DFT results

| formula | space group | system | functional | average nearest-neighbor distance ⟨dNN⟩ [Å] | slab thickness d between the centres of the outermost atoms [Å] | minimum distance between any two atoms [Å] |
|---|---|---|---|---|---|---|
| rhombohedral La4Zn2In (10-11) | R-3m | 8.9 Å film | r²SCAN | 3.050 | 7.564 | 2.957 |